Calculated properties

- (10-14) rhombohedral Ga7Li3 surface (space group R-3m): r²SCAN surface energy per unit area 0.38 J m⁻²
- monoclinic Ta44MgB90 (space group C2/m): r²SCAN density 12.09 g cm⁻³, energy relative to competing phases 61 meV atom⁻¹, cohesion energy 7.41 eV/atom, N(E_F) 0.29 per eV per atom